harmonic transition-state theory on optB88-vdW//rev-vdW-DF2 gives the reaction Ru(EtCp)(dmpd)* → Ru(cyclo[C(CHCH3)CHCHCHCH])(dmpd)* + H* on Ru(0001) precovered with 7.5 NH per nm² (1.59 nm² cell, dmpd: 2,4-dimethylpentadienyl) (remark: the same calculation in rev-vdW-DF2 missed its lab check on clean surfaces' barriers; any barrier to entering the layer is left out; may be too fast, as any rise to the separated fragments isn't counted) a log10 of the reactive sticking probability at 300 °C, assuming no blocking by the layer of -3.8.
harmonic transition-state theory on RPBE//rev-vdW-DF2 predicts that H<sub>2</sub> dissociation (H<sub>2</sub>* → 2 H*) on Mo(321) with 5.4 preadsorbed SiCl per nm² (1.11 nm² cell) (remark: the layer is metastable) has a log10 of the reactive sticking probability at 300 °C, assuming no blocking by the layer of -2.2.
harmonic transition-state theory on optB88-vdW//rev-vdW-DF2 gives the reaction Rh(cod)(Cp)* → Rh(cyclo[CH2CH2CHCHCH2CHCHCH])(Cp)* + H* on Rh(111) precovered with 10.2 H per nm² (1.57 nm² cell, cod: 1,5-cyclooctadiene) (remark: the same calculation in rev-vdW-DF2 missed its lab check on clean surfaces' barriers; any barrier to entering the layer is left out; may be too fast, as any rise to the separated fragments isn't counted) a log10 of the reactive sticking probability at 300 °C, assuming no blocking by the layer of 0.0.